{"formula": "intermetallic MgPt2Al", "sg": "P4/mmm, no. 123", "case": "(103) facet", "xc": "r2SCAN", "surface formation energy [J m⁻²]": 1.42}
{"formula": "Pr3TaO4I6", "sg": "P6_3/m, no. 176", "case": "(10-10) facet", "xc": "band alignment in G0W0 (on r2SCAN's bands)", "remark": "4f levels left out", "IP (G0W0) [eV]": 7.54, "G0W0 electron affinity of the most stable surface [eV]": 3.92}
{"formula": "Ba3In2O6 (barium indium oxide)", "sg": "I4/mmm, no. 139", "case": "(001) facet, against: water", "xc": "band alignment in G0W0 (on r2SCAN's bands)", "CBM energy above the H⁺/H₂ redox level at pH 7 (G₀W₀) [eV]": 1.01, "OER overpotential χ(O₂) supplied by the G₀W₀ valence band edge at pH 7 [eV]": 0.25, "min(HER margin, OER margin) at pH = 7 (G0W0, lowest-energy facet) [eV]": 0.25}
{"formula": "pyrochlore yttrium pyrogermanate", "sg": "Fd-3m, no. 227", "xc": "G₀W₀@r2SCAN, before the exciton", "calculated fundamental gap from G0W0 without electron–hole interaction [eV]": 5.83}
{"formula": "M-LiTa3O8", "case": "(110) facet", "xc": "r2SCAN", "surface formation energy [J m⁻²]": 1.01}
{"formula": "Tl2SbAsO6", "sg": "R3, no. 146", "xc": "r2SCAN+rVV10", "atomic volume [Å³ per atom]": 16.3}
{"formula": "L21 Rh2MnAl", "xc": "r2SCAN", "maximum atomic magnetic moment μ_max [μB]": 3.88, "μ_0M [T]": 0.00, "absolute DOS spin polarization at E_F [%]": 0.00, "energy advantage of parallel spin alignment over the best alternative arrangement [meV per magnetic atom]": -20}
{"formula": "chromium tetraphosphide (CrP4)", "sg": "C2/c, no. 15", "xc": "PBEsol", "ρ [g/cm³]": 4.04, "ΔE vs. competing phases [meV per atom]": -39, "N(E_F) [per eV per atom]": 0.13}